Simulation summary

Crystal	Symmetry	Functional	Remark	Magnetic moment [μB per atom]
KNbO2	P-6m2	r²SCAN	-	0.00
CsLi11B2P2(PO4)4	Imm2	r2SCAN+rVV10	-	0.00
CoAu2AlO4	R-3m	r²SCAN	-	0.00
Ti2NbWO8	P2/m	r2SCAN+U	-	0.00
Ba2YbAl2O6	R-3m	r²SCAN	the magnetic order is undecided	0.00
Cs6Pt7Ge7	P-6	vdW-DF3-opt2	-	0.00
half-Heusler TaFeSb	-	r²SCAN	-	0.00
WRe2N	P-6m2	GGA-PBEsol	-	0.00
RbLiAlF5	C2/c	r2SCAN+rVV10	-	0.00
Ba3PbTe4	Pmmm	r2SCAN+rVV10	-	0.00
K3Na3Bi2	P4/nmm	r2SCAN+rVV10	-	0.00
ScSnS3	P3112	r²SCAN	-	0.00
BaSr7Si4O16	P1	r²SCAN	-	0.00
Ag3TaSe4	P-43m	r2SCAN+rVV10	-	0.00
Cd2Si3Se8	P-4	r²SCAN	-	0.00
LaAsO	Cmcm	r²SCAN	-	0.00
SrLaTiTaO4N2	P1	r²SCAN	-	0.00
Sr3TiV2O9	P-3m1	r²SCAN	the magnetic order is undecided	0.00
YZr3S6	C2/m	r2SCAN+rVV10	-	0.00
BaSr3CdZn3Sn19	R3m	r2SCAN+rVV10	-	0.00
LiLuTiO4	Pnma	r²SCAN	-	0.00
Al2TiO5	C2/c	HSE	-	0.00
CdGe6Si2S	R3m	r²SCAN	-	0.00
Ba3Ca4Ru	C2/m	r²SCAN	-	0.00